Computed values

compound & symmetry & system & theory & remark & result \\
\hline
monoclinic HfO2(010) sandwiched between Mo(110) electrodes with 5.6 additional O atoms/nm² & - & O atom (bonded to 3 Hf at 2.07 to 2.13 Å; 2.3 Å from the defect's centre; 3.7 Å into the monoclinic HfO2(010) from the electrode's outer plane) at an O vacancy (1.7 Å into the monoclinic HfO2(010) from the electrode's outer plane) in a stack & r²SCAN ΔSCF & atoms' shifts narrowly missed their lab check; one small model of the interface; the oxide's binding energies are probably too high & O 1s CEBE (zero at EF, scale calibrated to one measured line) 530.94 eV \\
loss of one Cl atom from adsorbed HfH(NH)Cl to the Hf/N-terminated HfN(100) surface, leaving HfH(NH)* and Cl* & - & - & optB88-vdW//rev-vdW-DF2 & the same calculation in rev-vdW-DF2 missed its lab check & barrier height from the adsorbed reactant to the transition state 0.93 eV \\
hydroxylated m-HfO2(001) slab with 7.6 bridge-bonded OH per nm² of surface & - & surface Hf atom (bonded to 6 O, and to F of the adsorbate; 1.5 Å below the adsorbate-free surface's top heavy atom) beside reacted MoF6 (split into F5MoO (with O from the slab, on Hf) and F (on Hf)), adsorbed at an areal density of 0.95/nm² & HSE06 ΔSCF on r²SCAN+rVV10 geometries & its lab check passed, but had no case like this; other products may be lower; less sure for a transition metal in a compound & hafnium 4f7/2 core-electron binding energy shift (ΔCEBE) from the same level in the substrate 0.60 eV \\
MnP-type NiSi with Mo substituted on Ni sites at the (101) twin boundary & - & solute concentration at the boundary of 1 atom/1.01 nm² & DFT-PBEsol & not checked against measurements & segregation energy at the most stable site, relative to a substitutional site in bulk NiSi (negative = favorable segregation) -0.12 eV \\
near-interface V_As in a pseudomorphic Al0.25Ga0.75As/GaAs(001) heterostructure & - & 6.4 Å inside the GaAs layer from interface no. 1, 4-fold Ga coordination & DFT-HSE06 & one site in one model; the defect moves or rebonds away from this site; not converged with the cell's size; this method missed its lab check; includes rebonding & configuration-coordinate difference ΔQ between the -1 and -3 charge states 21.6 amu^½ Å \\
amorphous W4N with one W atom replaced by K & - & averaged over sites & PBEsol on r²SCAN geometries & not checked against measurements; a learned potential made the glass & formation energy of the substitutional atom, bulk K and W references 5.70 eV \\
Si vacancy defect near the (001) Si/Si4O5N2 interface & - & Si side of interface 2, 3.3 Å in, site bound to 4 Si & DFT-r2SCAN & one site in one model; one charge is only metastable; includes a wider rearrangement of the stack; the carrier is trapped on other atoms nearby; its rebonding leaves an atom further out short of a bond; not converged with the cell's size; the same calculation in HSE06 missed its lab check & energy of the +2/+1 charge transition level above the valence-band maximum of silicon -0.36 eV \\
HBr-adsorbed bixbyite Y2O3(111) (3.1 HBr/nm², initially bare) & - & removal of one surface atom as H2O(g), surface unit cell of 1.94 nm² & rev-vdW-DF2//r²SCAN+rVV10 & not checked against measurements; a rebuilt layer, which a real surface needn't reach; an upper bound & ΔE_rem (minimum over sites found, any ligands supplied by the surface) 1.74 eV \\
clean Mo(110) + 4.8 N/nm² & - & recoil ejection of MoN from the surface, outward kick normal to the surface on all of MoN including shared ligands, 10 Mo-Mo, 1 Mo-N, 2 N-Mo bonds to the surface, Mo 0.94 Å below the highest atom, A = 0.84 nm², T = 0 K & PBEsol on r²SCAN geometries & the same calculation in r2SCAN missed its lab check on differences between elements' cohesive energies & neutral MoN removal energy at frozen geometry 12.66 eV \\
4H-SiC & P63mc & Be on Si's site next to Ge on Si's site, 4H polytype, charge -1, spin 1/2, on the hexagonal site of Si and the hexagonal site of Si, about C1 symmetry, nucleus: C with 4 Si at 1.88 to 1.90 Å, 2.97 Å from the atom with the most spin, mean of 2 alike & r²SCAN on HSE06 geometries & in a test radical the isotropic part was over 25% off the all-electron value & carbon-13 contact hyperfine coupling 12.3 MHz; dipolar part of the ¹³C hyperfine interaction, (A∥ − A_iso)/2 4.34 MHz \\
La2Si2O7 in non-crystalline form & - & reaction La-O + CH3OH → La-OCH3 + H-O of one molecule with one La-O bond, for one 2.36 Å bond chosen for a low-energy transition state, attacked La bonded to 6 O, leaving O bonded to 1 Si and 2 La at 101° and 165° to that bond & transition-state theory on r²SCAN+rVV10 & not checked against measurements; a learned potential made the glass; other bonds change too; the search is unsure in glasses with a metal; no tunnelling or back reaction & log10 of the reaction rate constant k in s⁻¹ at 400 °C, starting from the molecular precursor state beside the bond 9.6; lg r at 400 °C (reaction frequency r per bond in s⁻¹, gas uptake equilibrated at 1 bar) 7.2; log10 of the reaction rate constant k in s⁻¹ at 900 °C, starting from the molecular precursor state beside the bond 10.8; lg r at 900 °C (reaction frequency r per bond in s⁻¹, gas uptake equilibrated at 1 bar) 5.5 \\
BeO & P63mc & wurtzite structure, in tension along [2-1-10], other stresses relaxed & DFT-r2SCAN & not checked against measurements; in r2SCAN an instability sets in before the peak & ε_eng at peak tensile stress 27.5 % \\
gas-phase dissociation TeCl(OSiMe3)⁻ → Te(OSiMe3) + Cl⁻ & - & - & ωB97M-V//ωB97X-D3(BJ) & not checked against measurements & ΔE_diss(0 K) 1.26 eV \\
alpha-quartz SiO2 & P3221 & Hf on Si's site next to N on O's site, charge +2, spin 1/2, about C1 symmetry, nucleus: Si with 3 O at 1.58 to 1.70 Å and 1 N at 1.80 Å, 1.8 Å from the atom with the most spin & DFT-HSE06 & the isotropic part lacks core polarization & isotropic ²⁹Si hyperfine parameter A_iso 15.5 MHz; A_dip(²⁹Si) (A∥ = A_iso + 2A_dip) -1.61 MHz \\
amorphous Ga-Zn oxide (Ga:Zn = 5:1) & - & O atom (neighbours Ga at 1.84 Å (which has 4 O), Zn at 2.04 Å (3 O), Zn at 2.06 Å (4 O), Zn at 2.10 Å (5 O); 2.65 Å from the defect) at an O vacancy (charge 0; the missing O was bonded to 1 Ga and 2 Zn; nearest metals Ga at 1.5 Å, Zn at 1.6 Å, Zn at 2.5 Å, Ga at 3.2 Å and Ga at 3.5 Å), 1 eV broadening, energy scale calibrated to ZnO's measured peak & r²SCAN with half a core hole & such values missed their lab check; a learned potential made the glass & O K-edge absorption onset at a cross section of 0.25 Mb 532.34 eV; centroid energy of the O K-edge absorption spectrum between 528 and 548 eV 538.81 eV; position of the 1st of 4 absorption peaks at the O K edge 535.0 eV; energy position of oxygen K-edge XANES peak 2 of 4 538.2 eV; photon energy at the 3rd of 4 O K-edge absorption maxima 541.3 eV; O K-edge XANES peak energy (peak 4 of 4) 546.0 eV \\
diffusion of the interstitial N along the (211) twin boundary in C11b WSi2 & - & - & RPBE & not checked against measurements & energy of the defect at the boundary minus that of the same defect in bulk WSi2 -1.82 eV \\
W_Hf near the amorphous HfO2/WS2 monolayer heterointerface & - & within a-HfO2, 2.2 Å beyond interface 1, first shell of 7 O & TASK & one site in one model; shallow levels aren't counted; its depth differs with its charge & lowest-energy charge state throughout the monolayer WS2 gap 2 e \\
amorphous gallium zinc oxide with an atomic Ga:Zn ratio of 2:1 & - & O atom (bonded to 2 Ga and 1 Zn; to 2 Ga and 2 Zn without the defect; 2.76 Å from the defect) at an O vacancy holding two H (charge 0; as two H on metals; the missing O was bonded to 2 Ga and 2 Zn; nearest metals Ga at 2.2 Å, Ga at 2.4 Å, Zn at 2.5 Å, Zn at 2.6 Å and Ga at 3.6 Å) & DFT-r2SCAN & not checked against measurements; a learned potential made the glass; with the core hole its sign may differ & initial-state O 1s core-level binding energy shift relative to the O average in the defect-free film -0.39 eV; initial-state O 1s core-level binding energy shift relative to the same atom in the defect-free structure -0.12 eV \\
O interstitial near the amorphous La2O3/amorphous SiO2 interface & - & on the a-La2O3 side, 1.8 Å from interface 1, bonds to La: 4 at charge +2, 4 at charge -2 & DFT-HSE06 & one site in one model; includes a wider rearrangement of the stack; the defect moves or rebonds away from this site; not converged with the cell's size; this method missed its lab check & ε(0/-2) − E_VBM, a-La2O3 1.79 eV; thermodynamic transition level (0/-2), energy below the conduction band minimum of amorphous La2O3 2.93 eV; ε(0/-2) − E_VBM, a-SiO2 3.88 eV; thermodynamic transition level (0/-2), energy below the conduction band minimum of amorphous SiO2 3.60 eV \\
non-crystalline In–Ga–Zn oxide with [In]:[Ga]:[Zn] = 1:2:1 & - & Ga atom (bonded to 4 O; 3.81 Å from the defect) at an O vacancy holding one H (charge -1; as H on metal; the missing O was bonded to 2 In, 1 Ga and 1 Zn; nearest metals Zn at 1.9 Å, In at 2.3 Å, In at 2.3 Å, Ga at 2.5 Å and In at 3.4 Å) & LAK on r²SCAN geometries & such values missed their lab check; a learned potential made the glass; it may ionize in a larger cell; metals trap two of the electrons, and in HSE06 such forms are almost never as stable as charge +1 & C_Q(⁷¹Ga) 12.6 MHz \\
AlN & - & O_N-O_N, charge -1, spin 1/2, about C1 symmetry, nucleus: N with 4 Al at 1.87 to 1.93 Å, 1.93 Å from the atom with the most spin & r²SCAN on HSE06 geometries & this charge is never the stable one; in a test radical the isotropic part was over 25% off the all-electron value & ¹⁴N isotropic hyperfine coupling constant 28.8 MHz; axial part b of the ¹⁴N hyperfine interaction (A∥ = a_iso + 2b) 1.93 MHz \\
amorphous In-Ga-Zn oxide (In:Ga:Zn = 1:1:2) & - & O atom (bonded to 1 In, 1 Ga and 2 Zn; 3.03 Å from the defect) at an O vacancy (charge +2; the missing O was bonded to 4 In; nearest metals In at 2.3 Å, In at 2.4 Å, In at 2.4 Å, Zn at 2.8 Å and In at 3.3 Å) & DFT-r2SCAN & not checked against measurements; a learned potential made the glass; includes a lasting rearrangement of the glass; without the cell's charged background, about 0.2 eV higher per unit of positive charge; with the core hole its sign may differ & initial-state O 1s core-level binding energy shift relative to the O average in the defect-free film -0.07 eV; initial-state O 1s core-level binding energy shift relative to the same atom in the defect-free structure 0.19 eV \\
gaseous TiCl3(dmae)⁻ & - & doublet, anion of: trichloro(2-dimethylaminoethoxo)titanium & ωB97X-D3(BJ) & - & smallest Cl–Ti–N bond angle 84 deg; widest angle at titanium between Ti–Cl and Ti–N bonds 170 deg; smallest Cl–Ti–O bond angle 98 deg; widest angle at titanium between Ti–Cl and Ti–O bonds 135 deg; angle between the Ti–N and Ti–O bonds 75 deg \\
Si3N4 with an overlayer of SiO2 & - & interstitial O (charge -2; 3.2 Å into the amorphous Si3N4 from the interface; nearest its centre are O at 0.0 Å, Si at 1.6 Å and Si at 1.7 Å) in a stack & PBEsol on HSE06 geometries & atoms' shifts narrowly missed their lab check; one small model of the interface; not converged with the cell's size & change in initial-state Si 2p binding energy caused by the defect at one atom 1.6 Å from its centre -1.15 eV; change in initial-state Si 2p binding energy caused by the defect at one atom 1.7 Å from its centre -1.36 eV; change in initial-state N 1s binding energy caused by the defect at one atom 2.4 Å from its centre -1.39 eV; defect-induced ΔEB(N 1s) (initial state, one atom 2.6 Å from the defect center, lower of 2 distinct values there) -1.21 eV; initial-state N 1s core-level shift (CLS) in binding energy due to the defect for a single atom at 2.6 Å from its centre (higher in value of 2 inequivalent sites there) -1.10 eV; defect-induced ΔEB(N 1s) (initial state, one atom 2.7 Å from the defect center, lower of 2 distinct values there) -2.94 eV \\
the gas-phase oxidative addition Ru(CH3)Cp(CO) + CH4 → RuH(CH3)2Cp(CO) & - & - & ωB97M-V//ωB97X-D3(BJ) & this method missed its lab check on transition metals' reaction enthalpies; a species has a lower, rearranged form; the path may end in a higher isomer of the product & molar reaction enthalpy ΔrH at T = 298 K 4.9 kJ mol⁻¹; ΔG of reaction at 100 °C and 1 bar 63.9 kJ mol⁻¹; ΔG of reaction at 200 °C and 1 bar 79.5 kJ mol⁻¹; ΔG of reaction at 300 °C and 1 bar 94.8 kJ mol⁻¹; ΔG of reaction at 400 °C and 1 bar 109.9 kJ mol⁻¹ \\
β-Ga2O3 & - & Br_O defect, charge state +1, at the O site coordinated by 3 Ga at 1.84–1.94 Å & DFT-r2SCAN & - & net Bader charge of one gallium atom located 2.4 Å from the center of the defect, for the lower-valued of 2 kinds of site there 1.84 e; Bader charge on a single Ga atom at 2.4 Å from the defect centre, the higher of 2 distinct values there 1.93 e; Bader effective charge of an individual Ga atom at a distance of 2.5 Å from the defect center 1.93 e; q_Bader(O) averaged over 2 atoms 2.8 Å from the defect center -1.30 e; q_Bader(O) averaged over 2 atoms 2.9 Å from the defect center -1.31 e; q_Bader(O) averaged over 2 atoms 3.0 Å from the defect center -1.29 e \\
RhAl & Pm-3m & vacancy-mediated Fe diffusion, Al-site species + V_Al pair, chemical-potential range cut off by elemental precipitation or spontaneous vacancies, stability against other compounds not imposed & optB86b-vdW on r²SCAN geometries & the same calculation in r2SCAN missed its lab check; diffusion in real samples may be far faster & activation energy of diffusion with equilibrium vacancies, Rh-rich 2.57 eV; activation energy of diffusion with equilibrium vacancies, Al-rich 4.30 eV \\
bare GaN(10-10) surface & - & reaction NH2N(CH3)2(g) → NH2* + N(CH3)2* (dissociative adsorption; NH2 goes to the N atom and N(CH3)2 to the Ga atom) at two top atoms that face each other across a trough (bare Ga and bare N), surface cell area 1.32 nm² & transition-state theory on r²SCAN+rVV10 & this method missed its lab check on barriers & log10(rate/s⁻¹) per free site from the gas at 1 Torr, 700 °C 0.0; log10(rate/s⁻¹) per free site from the gas at 1 Torr, 900 °C 0.3; log10(rate/s⁻¹) per free site from the gas at 1 Torr, 1100 °C 0.6; log10 of the surface reaction rate constant in s⁻¹, starting from the adsorbed state, at 700 °C 2.0; log10 of the surface reaction rate constant in s⁻¹, starting from the adsorbed state, at 900 °C 4.2; log10 of the surface reaction rate constant in s⁻¹, starting from the adsorbed state, at 1100 °C 5.8 \\
reaction MoH2Cp2* → MoHCp2* + H* on Mo/N-terminated β-Mo2N(001) & - & - & r²SCAN+rVV10//rev-vdW-DF2 & the same calculation in rev-vdW-DF2 missed its lab check; an adsorbate's ring lies on the surface, and has nearly left its metal; it probably has a faster way to split & barrier height from the adsorbed reactant to the transition state 0.45 eV \\
bare (001) surface of the monoclinic polymorph of ZrO2 & - & ordered monolayer of the sulfonic acid C10H5F17O3S (R-SO3H → RSO3* + H*, R = 1H,1H,2H,2H-perfluorodecyl, H* on a surface anion), 1.86 × 10¹⁴ molecules/cm², 1 per cell & rev-vdW-DF2 & this kind of calculation missed its lab check; such changes were mostly too negative; the surface may rebuild to a lower form; includes a rearrangement of the surface & ΔΦ (vacuum level shift, no band bending) -0.34 eV \\
beta-Si3N4 & P63/m & B_Si-Ti_Si, charge 0, spin 1/2, about Cs symmetry, nucleus: Si with 4 N at 1.73 to 1.74 Å, 3.36 Å from the atom with the most spin, mean of 2 alike & r²SCAN on HSE06 geometries & the isotropic part lacks core polarization & isotropic ²⁹Si hyperfine parameter A_iso 4.27 MHz; A_dip(²⁹Si) (A∥ = A_iso + 2A_dip) -0.43 MHz \\
third transition state in the aqueous cleavage of the Zr-O bond of Zr(OH)3-OZr(OH)3 (a cluster model of ZrO2) by acetic acid & - & 3 further explicit waters, etchant at 1 mol/L, a path on which the metal first binds the new group; at this point: Zr-O breaks & B3LYP-D4/C-PCM & - & d(Zr–O) for the bond to the leaving group 2.887 Å; imaginary frequency (absolute value) 116 cm⁻¹ \\